Relaxed structures from a DFT study of Sn on Al's site in LaAlO3 (R-3c)

They can include metastable forms and reference structures, such as a clean host or a free molecule. Learned potentials proposed many of the starting structures, and made any amorphous part.

A periodic cell (Al31La32O96Sn, charge -1), relaxed in HSE06:
160
Lattice="0 0 -13.1112 0 -12.3987 4.3704 -10.7376 6.1994 4.3704" pbc="T T T"
Al -0.001 -6.2 -10.921
O -0.122 -4.612 -9.883
O -1.215 -2.152 -9.853
O -2.824 0.049 -9.883
La 0 -0.005 -9.872
O -1.25 -7.033 -9.762
La -2.676 -4.649 -9.835
O -3.893 -2.413 -9.754
La -5.35 0.025 -9.837
O -6.606 2.26 -9.762
La -7.994 4.598 -9.841
Al -8.048 1.545 -8.739
O -1.436 -8.714 -7.681
La 0 -6.203 -7.655
O -4.132 -4.073 -7.662
O -1.459 -3.787 -7.73
O -6.791 0.583 -7.679
O -4.129 0.856 -7.72
O -2.546 -6.258 -7.565
La -5.375 -6.185 -7.633
O -5.25 -1.614 -7.55
La -2.678 -1.553 -7.649
O -1.447 0.595 -7.644
La -5.362 3.095 -7.642
O -7.879 3.008 -7.54
O -9.485 5.107 -7.502
Al -5.356 -9.297 -6.556
Al -2.681 -4.649 -6.557
Al -7.97 -4.542 -6.561
Al -0.004 -0.004 -6.571
Al -5.356 0.025 -6.549
Al -8.024 4.616 -6.517
O -7.907 -2.797 -5.731
O -5.476 -7.685 -5.551
O -0.129 -7.69 -5.567
O -2.824 -3.035 -5.57
O -5.488 1.647 -5.569
O -3.928 -9.888 -5.453
La -2.682 -7.747 -5.471
O -6.503 -5.198 -5.515
O -1.219 -5.233 -5.472
La -10.663 -3.031 -5.468
La -5.356 -3.049 -5.464
O -3.907 -0.579 -5.46
La -8.038 1.547 -5.456
O -1.245 -10.126 -5.365
O -3.879 -5.523 -5.379
La -0.011 -3.103 -5.445
O -1.236 -0.866 -5.4
O -9.304 -0.58 -5.441
O -6.555 -0.705 -5.317
O -9.226 3.748 -5.303
O -9.053 -4.834 -5.164
Al -2.684 -10.848 -4.369
Al -5.361 -6.189 -4.379
Al -2.681 -1.562 -4.369
Al -8.007 -1.505 -4.393
Al -10.727 3.091 -4.358
O -6.819 -6.899 -3.365
O -9.46 -2.278 -3.386
La -0.011 -9.324 -3.284
O -4.134 -7.168 -3.286
O -1.455 -6.882 -3.348
La -2.701 -4.693 -3.271
O -1.462 -2.584 -3.344
O -6.789 -2.478 -3.278
O -4.135 -2.24 -3.347
La -5.376 0.005 -3.269
O -4.16 2.121 -3.291
O -6.84 2.418 -3.35
La -8.067 4.641 -3.262
O -2.564 -9.355 -3.198
O -5.254 -4.706 -3.193
La -7.994 -4.61 -3.178
O -7.934 -0.051 -3.185
O -2.545 -0.058 -3.192
O -9.524 2.125 -3.234
O -10.614 4.592 -3.192
O -10.624 -4.723 -3.086
Al -2.698 -7.767 -2.18
Al -0.066 -3.217 -2.194
Al -10.731 -3.102 -2.183
Al -5.367 -3.1 -2.185
Al -8.064 1.55 -2.173
O -0.117 -10.8 -1.169
O -1.293 -4.329 -1.196
O -5.501 -1.492 -1.165
La -2.688 -10.838 -1.097
O -1.22 -8.353 -1.12
O -6.581 -8.318 -1.075
La -5.371 -6.196 -1.081
O -2.926 -6.249 -1.113
O -8.171 -6.147 -1.141
O -9.28 -3.66 -1.052
O -3.942 -3.724 -1.099
La -2.807 -1.559 -1.085
La -8.046 -1.529 -1.094
O -6.61 0.976 -1.091
O -8.205 3.159 -1.128
O -3.912 -8.648 -1.013
O -6.598 -3.943 -0.996
O -9.265 0.658 -1.019
O -3.948 0.717 -1.011
O -0.594 -2.048 -0.938
Al -5.369 -9.297 0.002
Al 0 -9.294 -0.003
Al -8.053 -4.654 0.025
Al -2.697 -4.711 -0.025
Al -10.728 -0.01 -0.015
Al -5.385 0.017 0.007
Al -8.079 4.665 0.045
La -0.007 -12.374 0.995
O -1.487 -9.968 0.968
O -9.502 -5.347 1.028
O -4.141 -5.345 1.025
O -6.845 -0.683 0.992
La -2.694 -7.746 1.086
O -6.818 -5.623 1.101
O -1.451 -5.603 1.11
O -2.556 -3.164 1.119
La -0.039 -3.182 1.086
La -5.371 -3.119 1.098
O -9.508 -0.999 1.079
O -4.174 -0.967 1.111
O -1.53 -0.631 1.054
O -10.532 1.482 1.106
La -8.057 1.542 1.095
O -6.831 3.705 1.111
O -9.548 3.995 1.099
O -5.241 -7.81 1.198
O -7.902 -3.171 1.196
O -5.256 1.502 1.178
Al -2.723 -10.804 2.162
Al -5.371 -6.189 2.198
Al -8.041 -1.554 2.172
Al -2.688 -1.549 2.181
O -2.91 -9.169 3.148
O -5.489 -4.566 3.159
O -8.167 0.056 3.179
O -1.346 -11.223 3.282
La -5.377 -9.277 3.291
O -9.302 -6.786 3.306
O -3.941 -6.741 3.31
La -8.044 -4.639 3.278
O -9.27 -2.41 3.348
O -6.575 -2.107 3.264
La -10.707 -0.056 3.262
O -9.293 2.474 3.29
O -6.624 -7.023 3.394
Sn -10.598 6.11 4.114
Al -2.695 -7.738 4.36
Al -5.355 -3.1 4.354
O -6.803 -3.838 5.287
La -2.656 -10.854 5.447
O -4.137 -8.437 5.393
La -8.034 -1.52 5.411
O -9.484 0.832 5.401
O -9.498 -4.03 5.457
O -10.621 -1.592 5.529
O -7.986 -6.243 5.628

A periodic cell (Al31La32O96Sn, charge +1), relaxed in HSE06:
160
Lattice="0 0 -13.1112 0 -12.3987 4.3704 -10.7376 6.1994 4.3704" pbc="T T T"
O -0.184 -4.639 -9.851
O -1.263 -7.114 -9.831
O -3.939 -2.606 -9.783
O -1.14 -2.112 -9.788
O -2.968 0.065 -9.782
O -6.631 2.186 -9.829
O -2.516 -6.196 -7.657
O -1.449 -3.712 -7.664
O -5.177 -1.538 -7.663
O -6.795 0.628 -7.653
O -1.431 0.604 -7.659
La -10.645 3.064 -7.673
O -7.895 3.099 -7.651
O -1.424 -8.66 -7.649
La -5.373 -6.209 -7.638
O -4.152 -4.05 -7.606
La -8.064 -1.548 -7.639
La -2.685 -1.55 -7.565
O -4.119 0.971 -7.609
O -9.5 5.27 -7.627
Al -5.37 -9.292 -6.553
Al -2.689 -4.651 -6.552
Al -5.369 0.005 -6.552
O -1.258 -10.242 -5.481
O -0.181 -7.757 -5.451
O -5.56 -7.732 -5.48
O -9.281 -5.603 -5.467
O -6.609 -5.25 -5.465
O -1.242 -5.27 -5.48
O -8.253 -3.102 -5.461
La -5.373 -3.101 -5.459
O -2.856 -3.096 -5.463
O -6.625 -0.939 -5.476
O -1.258 -0.928 -5.463
O -9.309 -0.615 -5.455
O -3.935 -0.628 -5.467
O -3.943 -9.877 -5.441
La -2.683 -7.737 -5.448
O -3.919 -5.587 -5.44
La -8.043 1.542 -5.448
O -5.561 1.538 -5.44
O -9.263 3.704 -5.437
Al -5.368 -6.199 -4.37
Al 0 -6.198 -4.371
Al -8.052 -1.55 -4.371
Al -2.685 -1.55 -4.371
Al -5.369 3.099 -4.37
Al -2.692 -10.816 -4.347
Al -10.705 3.09 -4.347
La -5.376 -9.291 -3.268
O -2.476 -9.289 -3.274
O -4.128 -7.148 -3.276
O -6.81 -6.819 -3.29
O -1.445 -6.798 -3.28
O -5.187 -4.657 -3.265
La -2.686 -4.653 -3.282
O -10.526 -4.621 -3.304
La -8.042 -4.645 -3.293
O -6.799 -2.496 -3.298
O -1.434 -2.472 -3.274
O -4.111 -2.172 -3.278
O -9.477 -2.148 -3.26
La -10.734 -0.01 -3.268
O -7.853 0.001 -3.28
La -5.372 0.003 -3.282
O -2.513 -0.004 -3.278
O -9.494 2.139 -3.27
O -4.127 2.17 -3.261
O -6.814 2.499 -3.28
O -10.525 4.632 -3.239
Al -8.046 -7.752 -2.182
Al -2.684 -7.749 -2.185
Al -10.732 -3.095 -2.188
Al -5.373 -3.097 -2.189
Al 0 -3.104 -2.189
Al -8.053 1.55 -2.185
Al -10.734 6.197 -2.182
La -2.684 -1.55 -1.176
La -2.683 -10.845 -1.089
O -0.182 -10.842 -1.106
O -3.924 -8.7 -1.091
O -6.598 -8.368 -1.114
O -1.241 -8.35 -1.094
O -8.211 -6.199 -1.088
La -5.375 -6.207 -1.102
O -2.893 -6.21 -1.097
La -10.66 -6.137 -1.068
O -1.25 -4.071 -1.132
O -6.623 -4.021 -1.085
O -9.313 -3.738 -1.094
O -3.938 -3.704 -1.082
La -8.063 -1.552 -1.103
O -0.192 -1.561 -1.078
O -5.581 -1.532 -1.131
O -9.292 0.6 -1.091
O -3.92 0.612 -1.077
O -6.613 0.961 -1.101
La -10.735 3.097 -1.089
O -8.254 3.098 -1.09
Al -0.001 -9.3 -0.001
Al -2.677 -4.683 -0.024
Al -8.053 -4.649 0
Al -5.401 0.01 -0.023
Al -8.054 4.65 0
O -2.401 -3.165 1.041
O -4.23 -0.987 1.047
O -1.43 -0.493 1.042
O -1.45 -9.912 1.069
La -2.686 -7.762 1.077
La -8.044 -7.747 1.103
O -5.188 -7.741 1.08
O -6.794 -5.561 1.093
O -1.426 -5.621 1.07
O -9.484 -5.278 1.084
O -4.111 -5.257 1.11
La -5.447 -3.162 1.068
La -10.731 -3.092 1.102
O -7.896 -3.1 1.088
O -9.509 -0.931 1.114
O -6.844 -0.604 1.066
O -5.185 1.539 1.11
O -10.546 1.562 1.069
La -8.064 1.558 1.077
O -6.797 3.714 1.084
O -9.482 4.039 1.106
Al -2.68 -10.847 2.182
Al -5.375 -6.204 2.188
Al -8.06 -1.547 2.182
Sn -2.684 -1.55 2.185
O -1.217 -11.448 3.235
La -5.372 -9.289 3.268
O -2.853 -9.303 3.286
O -6.629 -7.151 3.26
O -9.308 -6.803 3.297
O -3.945 -6.838 3.279
La -8.065 -4.654 3.293
O -5.58 -4.678 3.304
La -2.669 -4.748 3.302
O -9.296 -2.48 3.29
O -6.606 -2.17 3.256
La -10.731 -0.008 3.268
O -8.212 0.001 3.28
La -5.461 0.036 3.302
O -9.312 2.472 3.283
Al -2.684 -7.749 4.37
Al -5.394 -3.123 4.394
Al -8.053 1.55 4.37
La -2.7 -10.75 5.439
O -4.106 -8.384 5.46
La -10.734 -6.198 5.459
O -7.853 -6.197 5.461
O -9.498 -4.049 5.465
O -6.826 -3.696 5.467
O -10.547 -1.567 5.48
O -9.475 0.913 5.459
Al -8.053 -4.649 6.555
Al -10.736 -0.007 6.553
La -8.043 -7.751 7.639
La -10.734 -3.09 7.638
Al -10.713 -6.176 8.717

A periodic cell (Al31La32O96Sn, net moment 1 μB), relaxed in HSE06:
160
Lattice="0 0 -13.1112 0 -12.3987 4.3704 -10.7376 6.1994 4.3704" pbc="T T T"
Al 0 -6.201 -10.922
O -0.133 -4.611 -9.887
O -1.217 -2.144 -9.858
O -2.842 0.038 -9.868
O -1.231 -7.067 -9.766
La -2.681 -4.651 -9.831
O -3.896 -2.442 -9.765
La -5.362 0.019 -9.83
La -0.004 0 -9.813
O -6.605 2.248 -9.77
Al -8.048 1.551 -8.741
Al -2.687 1.552 -8.736
O -1.443 -8.718 -7.663
O -4.142 -4.074 -7.651
O -1.462 -3.771 -7.726
O -6.803 0.58 -7.67
O -4.136 0.881 -7.707
La -2.709 -10.825 -7.64
La -5.365 -6.196 -7.647
O -2.538 -6.249 -7.582
La 0 -6.199 -7.648
O -5.229 -1.601 -7.576
La -2.685 -1.555 -7.649
O -1.447 0.596 -7.642
O -7.873 3.021 -7.553
La -5.364 3.097 -7.642
O -9.485 5.107 -7.571
Al -5.363 -9.294 -6.556
Al -7.983 -4.585 -6.571
Al -2.681 -4.649 -6.557
Al -5.361 0.017 -6.554
Al -0.001 -0.003 -6.564
Al -8.026 4.624 -6.531
O -2.838 -3.044 -5.556
O -8.053 -2.912 -5.632
O -3.92 -9.892 -5.469
La -7.99 -7.769 -5.479
O -5.484 -7.695 -5.538
La -2.68 -7.742 -5.464
O -0.14 -7.693 -5.547
O -6.497 -5.203 -5.528
O -1.213 -5.229 -5.476
La -5.354 -3.062 -5.471
La -0.003 -3.101 -5.459
La -10.664 -3.022 -5.48
O -9.297 -0.584 -5.455
O -3.913 -0.583 -5.465
La -8.042 1.552 -5.459
O -5.509 1.621 -5.542
O -1.237 -10.155 -5.375
O -3.87 -5.536 -5.378
O -1.233 -0.878 -5.406
O -6.573 -0.79 -5.365
O -9.243 3.753 -5.342
O -9.055 -5.166 -5.224
Al -5.355 -6.188 -4.38
Al -2.685 -1.561 -4.375
Al -8.025 -1.518 -4.383
Al -10.731 3.097 -4.368
O -6.825 -6.876 -3.366
O -9.482 -2.252 -3.37
La -0.019 0.003 -3.362
La -0.009 -9.313 -3.278
O -4.14 -7.159 -3.271
O -1.458 -6.865 -3.346
La -2.695 -4.68 -3.276
O -1.462 -2.571 -3.335
O -6.798 -2.477 -3.271
O -4.136 -2.228 -3.339
La -5.381 0.001 -3.282
O -4.163 2.125 -3.278
O -6.839 2.436 -3.346
La -8.061 4.641 -3.268
O -2.554 -9.342 -3.214
O -5.25 -4.692 -3.212
La -7.982 -4.605 -3.204
O -2.544 -0.052 -3.211
O -7.922 -0.039 -3.208
O -9.521 2.134 -3.246
O -10.606 4.606 -3.214
O -10.589 -4.701 -3.106
Al -2.692 -7.76 -2.182
Al -0.039 -3.179 -2.204
Al -10.734 -3.09 -2.173
Al -5.37 -3.099 -2.186
Al -8.059 1.552 -2.178
O -0.123 -10.811 -1.154
O -8.194 -6.145 -1.16
O -5.499 -1.502 -1.154
La -2.688 -10.84 -1.099
O -6.581 -8.316 -1.086
O -1.214 -8.348 -1.123
La -5.361 -6.193 -1.084
O -2.881 -6.219 -1.119
O -1.262 -4.191 -1.121
O -9.279 -3.657 -1.061
O -3.938 -3.724 -1.105
La -2.807 -1.573 -1.102
La -8.045 -1.528 -1.086
O -6.596 0.969 -1.103
O -8.203 3.147 -1.13
O -3.907 -8.65 -1.021
O -6.6 -3.959 -1.014
O -0.472 -1.839 -1.04
O -9.265 0.655 -1.023
O -3.917 0.687 -1.011
Al -5.37 -9.296 0.001
Al 0 -9.299 -0.001
Al -2.693 -4.689 -0.014
Al -8.054 -4.649 0.014
Al -10.729 -0.004 -0.009
Al -5.38 0.01 0.005
O -1.492 -9.955 0.975
O -9.506 -5.333 1.028
O -4.14 -5.324 1.033
O -6.847 -0.668 1.002
La -2.692 -7.75 1.088
O -6.82 -5.62 1.092
O -1.451 -5.601 1.114
La -0.036 -3.198 1.08
La -5.381 -3.116 1.103
O -2.539 -3.141 1.111
O -9.513 -0.989 1.092
O -4.176 -0.968 1.117
O -1.547 -0.611 1.062
O -10.547 1.49 1.123
La -8.054 1.546 1.094
O -6.826 3.705 1.108
O -9.534 4 1.077
O -5.225 -7.799 1.173
O -7.901 -3.159 1.182
O -5.245 1.51 1.162
Al -2.715 -10.818 2.159
Al -5.37 -6.195 2.19
Al -8.047 -1.551 2.18
Al -2.7 -1.552 2.191
O -1.273 -11.287 3.225
O -2.876 -9.214 3.181
O -5.509 -4.59 3.189
O -8.185 0.053 3.196
La -5.374 -9.281 3.279
O -9.296 -6.792 3.289
O -3.925 -6.764 3.29
La -8.047 -4.643 3.276
O -6.577 -2.114 3.26
La -10.719 -0.035 3.263
O -9.293 2.503 3.291
O -6.612 -7.056 3.362
O -9.266 -2.425 3.357
Sn -10.672 6.15 4.244
Al -8.067 -7.74 4.394
Al -2.685 -7.747 4.362
Al -5.361 -3.1 4.358
O -6.823 -3.784 5.325
O -4.135 -8.43 5.395
La -8.038 -1.533 5.438
O -9.496 0.854 5.401
O -9.516 -4.051 5.484
O -10.607 -1.593 5.527
O -7.944 -6.238 5.57
